Computed values

When a Zn atom (bonded to 4 O; 3.41 Å from the defect) at an O vacancy with one H 2.6 Å away (charge +1; as H on metal; the missing O was bonded to 1 In and 3 Zn; the metals nearest to the vacant site are Zn at 2.4 Å, Zn at 2.6 Å, Zn at 2.7 Å, In at 2.9 Å and Zn at 3.1 Å) in a-InZnO (In:Zn = 1:5) is calculated with r2SCAN meta-GGA (remark: such values missed their lab check; a learned potential made the glass; includes a lasting rearrangement of the glass; the sign means little, as η is near 1), the ⁶⁷Zn C_Q is 16.3 MHz and the η_Q is 1.

When a Zn atom (bonded to 4 O; 2.32 Å from the defect) at interstitial H (charge +1; as a hydroxyl; nearest metals Zn at 2.3 Å, Zn at 2.5 Å, Zn at 2.5 Å, In at 2.6 Å and Zn at 2.7 Å) in amorphous In-Zn oxide (In:Zn = 1:2) is calculated with r2SCAN meta-GGA (remark: such values missed their lab check; a learned potential made the glass), the ⁶⁷Zn C_Q is -14.3 MHz and the η_Q is 0.31.

When a Zn atom (bonded to 4 O; 3.12 Å from the defect) at an O vacancy (charge 0; the missing O was bonded to 2 Ga and 1 Zn; nearest metals Ga at 1.3 Å, Ga at 1.5 Å, Zn at 2.6 Å, Zn at 3.1 Å and Zn at 3.1 Å) in a-GaZnO (Ga:Zn = 1:5) is calculated with r2SCAN meta-GGA (remark: such values missed their lab check; a learned potential made the glass), the ⁶⁷Zn C_Q is -19.5 MHz and the η_Q is 0.61.

We ran r2SCAN meta-GGA on a Zn atom (bonded to 4 O at 1.94 to 1.97 Å) in amorphous Ga-Zn oxide (Ga:Zn = 1:2) (defect-free, quenched sample 5) (remark: such values missed their lab check; a learned potential made the glass) and found that its ⁶⁷Zn C_Q is -19.3 MHz and its η_Q is 0.86.

When a Zn atom (bonded to 4 O at 1.93 to 2.01 Å) in a-InZnO (In:Zn = 1:3) (pristine, quenched model 7) is calculated with HSE06 on r2SCAN geometries (remark: such values missed their lab check; a learned potential made the glass; the sign means little, as η is near 1), the ⁶⁷Zn C_Q is -16.2 MHz.